We ran RPBE on rescaled r2SCAN geometries on a free-standing 0.72 nm thick (110) film of Al3Sc [Pm-3m] (5 atomic layers, both faces Al-terminated, with 4.2 H atoms/nm² adsorbed in an ordered layer on the top face, 300 K, current along [001]) (remark: not checked against measurements) and found that its width-normalised Sharvin conductance GSh/W is 6.59 G₀/nm, its Sharvin conductance per unit area is 0.699 ×10¹⁵ S/m², its ballistic conductance per unit area normalised by its bulk value is 1.22, its conductivity relative to bulk at the same constant relaxation time is 0.812 and its fraction of the adsorbate-free film's ballistic conductance along the same lattice direction is 0.901. When hafnium-site iron in monoclinic HfO2 [No. 14] (charge +2, spin 3, about C1 symmetry, nucleus: O with 1 Fe at 1.95 Å and 3 Hf at 2.24 to 2.64 Å, 1.95 Å from the atom with the most spin) is calculated with r2SCAN on HSE06 geometries (remark: a lower, rearranged state exists), the CQ(¹⁷O) is -3.07 MHz and the net unpaired spin inside the atomic Voronoi polyhedron is 0.167 electrons. When the CH3 adlayer on the Si-terminated NbSi2(10-12) surface (1.53 nm² cell) is calculated with rev-vdW-DF2 (remark: not checked against measurements), the mean adsorption energy (per adsorbate, negative for favorable adsorption) at a surface density of 0.7 nm⁻² is -2.55 eV, the mean adsorption energy (per adsorbate, negative for favorable adsorption) at a surface density of 2.6 nm⁻² is -2.52 eV, the mean adsorption energy (per adsorbate, negative for favorable adsorption) at a surface density of 3.9 nm⁻² is -2.49 eV and the mean adsorption energy (per adsorbate, negative for favorable adsorption) at a surface density of 5.2 nm⁻² is -2.48 eV. We ran r²SCAN on the Frank partial of vacancy type in GaSb [F-43m] (Burgers vector 1/3⟨111⟩, line along ⟨110⟩, fault plane (111), lowest core structure found, dipole array with cores 18 Å apart) (remark: not checked against measurements) and found that its minimum bond angle at the Sb core is 73 degrees, its largest bond angle in the Sb core is 149 degrees, its lower bound of the signed atomic volume change (Voronoi, vs. bulk) at the antimony core is -5.6 % and its max. ΔV/V_bulk of the atomic Voronoi cells at the Sb core is 16.4 %. We ran r2SCAN + T-matrix and Boltzmann transport on zinc-site titanium in rhombohedral ZnInGaO4 [No. 160] (ordered model, charge +2, no free-carrier scattering, 1e20 defects/cm³, averaged over directions) (remark: this method missed its lab check on dopants that give free carriers; the defect's scattering is probably a little low; the real, disordered material conducts heat much less well; probably a little high, from the phonon mesh) and found that its κL reduction at 300 K is 13 % and its 1/κ_defective − 1/κ_pristine at 300 K is 6.1 m K/kW. We ran r2SCAN+rVV10 on one Ni atom on free-standing monolayer 1H-MoS2 with a vacancy of one Mo and all its six S neighbours (where it lands) and found that its net atomic charge of Ni from Bader analysis is -0.02 e, its Hirshfeld atomic spin moment, Ni is 1.49 Bohr magnetons, its total magnetization is 6 Bohr magnetons and its r_min(Ni–Mo) is 2.99 Å. We ran r2SCAN+rVV10 on rutile TiO2 with 1 Si for Ti in 8 formula units ((101) film clamped to the lattice of IrO2, space group P-1) (remark: not checked against measurements) and found that its O contribution to the valence band maximum is 0.97, its proportion of the conduction band edge derived from titanium states is 0.95 and its proportion of the conduction band edge derived from oxygen states is 0.05. We ran PBEsol ΔSCF on r2SCAN+rVV10 geometries on a surface O atom (bonded to Si, and to Si of the adsorbate; level with the adsorbate-free surface's top heavy atom) beside the adsorbed product of the step O-H* + SiMe3(NMe2) → O-SiMe3* + HNMe2 on Si(111) with a full monolayer of OH in on-top sites (coverage 0.87 per nm²) (remark: its lab check passed, but had no case like this; an idealized termination; the product may have lower forms) and found that its O 1s binding energy (referenced to the vacuum level of the adsorbate-free surface, calibrated to one measured line) is 535.63 eV.